a-InGaZnO (In:Ga:Zn = 3:1:2), Ga atom (bonded to 4 O; 2.90 Å from the defect) at an O vacancy holding two H (charge 0; as two H on metals; the missing O was bonded to 1 In and 2 Zn; nearest metals Zn at 2.0 Å, In at 2.0 Å, Zn at 2.3 Å, In at 3.2 Å and Ga at 3.5 Å) by r²SCAN (remark: not checked against measurements; a learned potential made the glass; with the core hole its sign may differ) => initial-state chemical shift of the Ga 1s binding energy from its mean in the defect-free film 0.39 eV, initial-state Ga 1s core-level binding energy shift relative to the same atom in the defect-free structure -0.02 eV
glassy GeSe2, one HCl molecule, at one cell's lowest site, centred 3.51 Å from the nearest atom of the undisturbed glass, closest contact H to Se 2.40 Å, at rest by r²SCAN+rVV10 (remark: a learned potential made the glass) => rigid-host harmonic ω_max of the guest 2480 cm-1, 2nd highest harmonic frequency of the guest (host atoms fixed) 440 cm-1, 3rd highest harmonic normal-mode frequency of the gas species with the glass network fixed 420 cm-1, 4th largest harmonic wavenumber of the guest species with the host immobilized 90 cm-1, 5th largest harmonic wavenumber of the guest species with the host immobilized 70 cm-1, 6th largest harmonic wavenumber of the guest species with the host immobilized 60 cm-1
layered hexagonal phase of Zn0.67Mg0.33O with a calcium cation fraction of 4.17%, constrained to stay flat, stress-free, one quasi-random Zn30Mg16Ca2O48 cell by HSE06 on r²SCAN+rVV10 geometries (remark: not checked against measurements) => valence band offset relative to the wurtzite phase (anion-aligned) 0.33 eV, conduction band minimum relative to that of the wurtzite phase, anion-aligned 0.12 eV
(000-1) face of 4H-SiC with a monolayer of H, one on each top C atom, etch step (*Si)3CH + I(g) → (*Si)3C• + HI(g) (I• taking H), 0.98 nm² cell by r²SCAN+rVV10 (remark: this method missed its lab check on barriers; no saddle was found; on the hexagonally stacked one of this polytype's two terraces; semilocal DFT tends to lower or remove radicals' barriers; the gas has taken charge in one state, which semilocal DFT tends to put too low) => forward activation barrier starting from the adsorbed reactant 1.66 eV
reaction Ru(C6H6)(chd)* + O* → Ru(chd)* + cyclo[CH(O)CHCHCHCHCH]* on Ru(10-15), chd: 1,3-cyclohexadiene by harmonic transition-state theory on optB88-vdW//rev-vdW-DF2 (remark: the same calculation in rev-vdW-DF2 missed its lab check on barriers; an adsorbate's ring lies on the surface, and has nearly left its metal; an earlier saddle may be higher) => log10 of the forward rate coefficient in s⁻¹ per surface site at 200 °C, for unit coverages of the reactants -9.2, log10 of the forward rate coefficient in s⁻¹ per surface site at 300 °C, for unit coverages of the reactants -5.3, log10 of the forward rate coefficient in s⁻¹ per surface site at 400 °C, for unit coverages of the reactants -2.5
the gas-phase reaction V(SiMe3)Cl3 → VCl3 + SiMe3 by a collision-limit estimate on ωB97M-V//PBE0-D3(BJ) (remark: not checked against measurements) => log10 of the upper limit to the high-pressure-limit rate constant (s⁻¹) at 200 °C 1.2, log10 of the upper limit to the high-pressure-limit rate constant (s⁻¹) at 300 °C 4.4, log10 of the upper limit to the high-pressure-limit rate constant (s⁻¹) at 400 °C 6.6
gallium(III) nitride, zinc interstitial (Zn_i), neutral, 1e20 defects/cm³, averaged over directions by r²SCAN + T-matrix and Boltzmann transport (remark: this method missed its lab check) => κL (300 K, boundary MFP 20 nm) 14.3 W m⁻¹ K⁻¹, κL (300 K, boundary MFP 100 nm) 28.7 W m⁻¹ K⁻¹, κL (300 K, boundary MFP 1000 nm) 52.7 W m⁻¹ K⁻¹
HF/H3PO4 attack on the Si–O bond of Si(NH2)2(OH)–OSiH3 (SiON cluster model) in water, 3 further explicit waters, etchant at 1 mol/L, its parts already together, associative path by LC-ωPBE-D3(BJ)/SMD//B3LYP-D4 (remark: this method missed its lab check) => ΔG(separated reactants → adduct Int4) at 25 °C -76.8 kJ mol⁻¹, Gibbs free energy of the fifth intermediate (adduct) relative to the separated reactants at 25 °C -68.1 kJ mol⁻¹, TS6 Gibbs energy vs. free reactants (Si-O bond rupture, 25 °C) -38.1 kJ mol⁻¹, product-complex free energy at 25 °C, referenced to the free reactants -74.2 kJ mol⁻¹
Ti(0001)/w-Al0.86Sc0.14N(0001)/Ti(0001) junction in short circuit, 8 cation planes thick, ordered alloy with zigzag chains of the rarer cation, hcp Ti strained to fit the film, single domain by r²SCAN+rVV10 (remark: not checked against measurements) => mean bulk cation–anion polar displacement along the out-of-plane direction 0.56 Å
YAG (Y3Al5O12) (Ia-3d), Be on Al's site, on the 24d site with 4 O neighbours at a mean 1.77 Å by r²SCAN with HSE06 band edges + a polaron self-interaction correction (remark: such peaks were too low in GaN; this method missed its lab check on levels) => emission maximum assuming radiative electron capture by a center of charge 0 3.24 eV
MoF4/Mo3Si(110) (Si-terminated, Si precoverage 17.7 nm⁻²), 1.35 nm² cell by rev-vdW-DF2 (remark: the surface itself rearranges; the search may have missed a lower arrangement of the layer) => adsorbate net charge from Bader charge analysis -0.98 e, ΔΦ_ads 0.38 eV, highest harmonic vibrational frequency of the adsorbate 612 cm-1
Hf0.5Zr0.5O2:Sr (Pca2₁, 6.25% cation-site substitution, 3.12% of O sites vacant for charge balance), (001) film at +2% biaxial strain, one quasi-random Hf15Zr15Sr2O62 cell by HSE06 on r²SCAN+rVV10 geometries (remark: not checked against measurements) => theoretical VBM–CBM gap (counting any defect levels) 5.0 eV
Ge at the Ir(111)/TiN(111) coincidence interface with Ti-terminated TiN, substituting for Ir 1.2 Å from the interface plane, one solute atom per 1.02 nm², matched at 16:13 surface cells, rotated by 13.9°, TiN strained by 0.8% and 0.8% by r²SCAN (remark: not checked against measurements; an idealized interface, with no sites tried inside the TiN) => E_seg vs. substitutional solute in bulk Ir (E_seg < 0: segregation favored) -0.09 eV
cubic yttrium(III) oxide, titanium hopping between interstitial positions, path: the lowest for long-range travel, charge +4 by r²SCAN (remark: depends on the cell's size; not checked against measurements) => lowest principal value of the migration dipole tensor, P_saddle − ⟨P_ground⟩ with the ground state averaged over its orientations (positive when it dilates the lattice) -15.4 eV, ΔP2 (ΔP1 ≤ ΔP2 ≤ ΔP3), principal values of the saddle-point elastic dipole minus the orientation-averaged ground-state dipole, positive = expansive -1.0 eV, largest principal value of the saddle-point elastic dipole tensor relative to the orientationally averaged ground-state dipole tensor (positive for lattice expansion) 12.6 eV
gas-phase dissociative ionization e⁻ + Al(OH)(Me-amd)2 → Al(OH)(Me-amd)⁺ + Me-amd + 2 e⁻, Me-amd: N,N'-dimethylacetamidinato by ωB97M-V//ωB97X-D3(BJ) (remark: not checked against measurements) => thermochemical onset at 0 K 9.86 eV
zinc telluride, hydrogen interstitial (H_i), charge -1 by GGA-PBEsol (remark: rough, as an atom is too loosely held to be harmonic) => H–Te stretching force constant for the 6th nearest Te atom 1.2 eV/Å²
wurtzite AlN (P63mc), Ge on Al's site next to interstitial H, charge -1, spin 1/2, about Cs symmetry, nucleus: Ge with 1 H at 1.66 Å and 3 N at 2.01 to 2.10 Å, part of the defect and with the most spin by r²SCAN on HSE06 geometries (remark: this charge is never the stable one; the isotropic part lacks core polarization) => isotropic ⁷³Ge hyperfine constant -933 MHz, anisotropic ⁷³Ge hyperfine coupling constant b (A∥ = a + 2b) -4.81 MHz
a free-standing (111) film of 5 cation layers cut from non-polar orthorhombic (Pbcn) Hf0.5Zr0.5O2, indexed on a 4.9 × 5.7 × 5.2 Å cell, Hf and Zr in alternate planes, at -1.5% biaxial strain, bare by PBEsol on r²SCAN+rVV10 geometries (remark: not checked against measurements; it may have no barrier to the lower form; only metastable) => E_surf (mean of both faces, relative to the equally strained crystal) 1.3 J m-2, total energy referenced to the zero-strain bulk monoclinic phase (space group P21/c) 538.9 meV per cation, electron potential energy in vacuum outside the positive polar surface minus that outside the negative one 0.09 eV
copper (#225), decohesion at a (111) layer of bismuth atoms substituting for copper, 2.01 Bi per nm² or 1 per 9 primitive cells of the plane, neutral cell, cut between atomic planes 2.06 Å apart by r²SCAN+rVV10 on r²SCAN geometries (remark: not checked against measurements) => relaxed W_sep (total for the two surfaces) 2.79 J m-2
pristine iridium (111) substrate, O atom (bonded to N) of intact adsorbed Co(CO)3(NO), coverage 0.98 per nm² by r²SCAN ΔSCF on r²SCAN+rVV10 geometries (remark: its lab check passed, but had no case like this; at best metastable, as a reacted form is lower; a charge-transfer final state, so the main line may lie higher) => O 1s core-level binding energy (CLBE, Fermi-level reference, aligned to one measured peak) 532.75 eV
BaF2(111), reaction Ba* + NH3(g) → Ba(NH3)* at a top Ba atom (originally bonded to 7 F), 1.48 nm² cell by HSE06-D3(BJ)//r²SCAN+rVV10 (remark: not checked against measurements) => ligand uptake energy (negative = exothermic) -0.49 eV
O dangling bond backed by a single Si near the interface of amorphous SiO2 deposited on monolayer MoS2, 1.6 Å into the amorphous SiO2 from interface 1, total charge 0, reaction: O-H + H′2 → O-H′ + HH′ by r²SCAN+rVV10 + transition-state theory with a kT/h prefactor (remark: one path at one site in one model; the same calculation in HSE06 missed its lab check) => log10 of the forward rate constant (s⁻¹) from the ZPE-corrected barrier at 125 °C -12.2, log10 of the forward rate constant (s⁻¹) from the ZPE-corrected barrier at 400 °C -1.7, log10 of the reverse-reaction rate per second with zero-point vibrational energy correction, 125 °C -12.3, log10 of the reverse-reaction rate per second with zero-point vibrational energy correction, 400 °C -1.8
amorphous In-Ga-Zn oxide (In:Ga:Zn = 2:1:3), O atom (bonded to 2 In and 2 Zn; 3.30 Å from the defect) at interstitial H (charge +1; as a hydroxyl; nearest metals Ga at 2.5 Å, In at 2.5 Å, Ga at 2.8 Å, Zn at 2.9 Å and In at 2.9 Å) by HSE06 on r²SCAN geometries (remark: such values missed their lab check; a learned potential made the glass) => oxygen-17 quadrupolar coupling C_Q -2.87 MHz
β-phase Si3N4(0001) at coverages of 6.0 NH2 nm⁻² and 6.0 NH nm⁻², reaction N-AlMeCl* + N2H4 → N-AlCl(NHNH2)* + CH4 (co-reactant's ligand exchange; following N-H* + AlMe2Cl → N-AlMeCl* + CH4; the grafted Al is bonded to one N and two NH2 of the surface), 1.50 nm² cell by rev-vdW-DF2//r²SCAN+rVV10 (remark: r2SCAN+rVV10 missed its lab check on barriers) => E(TS) − E(adsorbed reactants) 1.37 eV, ΔE‡ relative to separated reactants 0.83 eV, backward activation energy from the adsorbed product complex 1.67 eV
a-InGaZnO (In:Ga:Zn = 5:1:6), Zn atom (bonded to 4 O; 3.03 Å from the defect) at an O vacancy holding one H (charge -1; as H on metal; the missing O was bonded to 1 In, 1 Ga and 2 Zn; nearest metals Ga at 1.5 Å, Zn at 1.9 Å, In at 2.0 Å, Zn at 2.7 Å and Zn at 2.8 Å) by r²SCAN (remark: not checked against measurements; a learned potential made the glass; it may ionize in a larger cell; metals trap two of the electrons, and in HSE06 such forms are almost never as stable as charge +1; without the cell's charged background, about 0.2 eV higher per unit of positive charge; with the core hole its sign may differ) => initial-state chemical shift of the Zn 1s binding energy from its mean in the defect-free film -0.28 eV, initial-state Zn 1s core-level binding energy shift relative to the same atom in the defect-free structure 0.12 eV
GaMe3 adsorbed on bare Ni(100), coverage 1.04 per nm², reacted: split into GaCH3 (on Ni) and 2 × CH3 (on Ni), 2 Ga-C bonds opened by r²SCAN+rVV10 (remark: this method missed its lab check; other products may be lower) => reactive chemisorption energy, gas-phase reference (negative = exothermic) -2.88 eV
CH3 on Si-terminated NbSi2(10-12) with 6.5 Br atoms per nm² preadsorbed, 1.53 nm² cell by r²SCAN+rVV10//rev-vdW-DF2 (remark: the same calculation in rev-vdW-DF2 missed its lab check on clean surfaces; the surface itself rearranges) => adsorption energy, with more negative values meaning stronger binding -1.92 eV, shift in adsorption energy vs. the clean surface (positive if weaker) 0.60 eV
V_O with added S near the a-Al2O3/a-InGaZnO4 interface, 0.7 Å into the amorphous InGaZnO4 from interface 2 by HISS (remark: one site in one model; a metastable level in HSE06; the passivant doesn't stay bonded at the defect; includes a wider rearrangement of the stack; an unsure charge correction; its depth differs with its charge; the same calculation in HSE06 missed its lab check) => defect level (+5/+4) above EV of a-InGaZnO4 2.22 eV
V_O–N complex near the a-HfO2/a-SiO2 interface, model 2, 0.3 Å into the amorphous HfO2 from interface 1 by r²SCAN (remark: one site in one model; not checked against measurements) => Eb(N) at constant q = +1 (vs. free N atom, Eb > 0 means bound) 5.04 eV, Eb(N) at constant q = 0 (vs. free N atom, Eb > 0 means bound) 5.62 eV, nitrogen binding energy (positive when bound, relative to the free atom) for EF at the bottom of the conduction band of amorphous HfO2 8.29 eV
threefold-coordinated Ge atom with three Ge neighbors close to the interface of Ge(001) with nitrided GeO2, 0.9 Å into the Ge from interface 1, total charge 0, reaction: Ge• + H2 → Ge-H + H by RPBE (remark: one path at one site in one model; an end point may not be fully relaxed; not checked against measurements) => ΔE(∞), reactants and products each at infinite separation 1.86 eV
hydroxylated α-phase Al2O3(0001) at 15.3 bridging OH per nm², reaction O-H* + Sn(tBu)(NMe2)3 → O-Sn(tBu)(NMe2)2* + HNMe2 (first ligand exchange), 1.37 nm² cell by RPBE//r²SCAN+rVV10 (remark: r2SCAN+rVV10 missed its lab check on barriers; a lower path may exist; includes a rearrangement after desorption) => effective activation barrier E_eff (maximum height of any state above any preceding state, desorption included) 2.19 eV
Si(111) with a full monolayer of OH groups in on-top sites, band of the Hf-Cl stretch of Cl bonded to Hf (mixed with the motion of the slab's own bonds; 2 modes per cell) at the reacting site after the step O-H* + HfCl4 → O-HfCl3* + HCl, 1.2 nm² cell by GGA-PBEsol (remark: an idealized termination; the product may have lower forms) => average length of the stretching bonds 2.358 Å